{"compound": "Tl2BrF", "space_group": "I-4m2", "method": "rev-vdW-DF2", "density [g/cm3]": 7.20}
{"compound": "lanthanum yttrium iodide La6YI", "space_group": "P-6m2", "method": "r2SCAN+rVV10", "magnetization M [μB per atom]": 0.2}
{"compound": "actinium technetium ruthenium germanide AcTc2Ru2Ge2", "space_group": "Cmmm", "method": "r2SCAN", "density [g/cm3]": 10.18, "energy relative to the most stable decomposition products [meV per atom]": 16, "crystal binding energy relative to isolated atoms [eV atom⁻¹]": 5.69, "D(E_F) [per eV per atom]": 0.31}
{"compound": "NASICON-type AgTi2(PO4)3", "method": "r2SCAN+rVV10", "computed energy gap [eV]": 2.3}